Simulation summary

γ-Ge3N4, ε_[001] = -2%, uniaxial by HSE06 => calculated bandgap 3.29 eV
BiBa4Te2Br [I4/mmm, tetragonal] by r2SCAN => atomic volume 43.8 Å3/atom